{"compound": "Gd2B5", "space_group": "P21/c", "system": "(011) surface", "method": "r²SCAN", "surface energy per unit area [J m-2]": 1.86}
{"compound": "CaTi6C3O6", "space_group": "P-31m", "system": "(2-1-12) surface", "method": "r²SCAN", "surface energy per unit area [J m-2]": 1.10}
{"compound": "palladium aluminum germanide (Pd4Al3Ge)", "space_group": "R3, #146", "system": "(3-1-21) slab", "method": "r²SCAN", "surface energy per unit area [J m-2]": 1.37}
{"compound": "titanium tin oxide (Ti3SnO)", "space_group": "Cmcm, #63", "system": "(1 3 1) slab", "method": "r²SCAN", "surface energy per unit area [J m-2]": 1.44}
{"compound": "Pa-Ni compound PaNi5", "space_group": "P6/mmm, #191", "system": "(30-31) slab", "method": "r²SCAN", "surface energy per unit area [J m-2]": 2.29}
{"compound": "Th-Ni compound ThNi3", "space_group": "Pmma, #51", "system": "(0 1 2) slab, spin-unpolarized", "method": "r²SCAN+rVV10", "surface energy per unit area [J m-2]": 1.92}
{"compound": "Rh-Zn-In compound Rh5Zn2In5", "space_group": "Pmn21, #31", "system": "(1 2 1) slab", "method": "r²SCAN+rVV10", "remark": "perhaps lowered by a distortion", "surface energy per unit area [J m-2]": 1.40}
{"compound": "YHf4N6", "space_group": "Cmcm", "system": "(130) surface", "method": "r²SCAN", "surface energy per unit area [J m-2]": 1.68}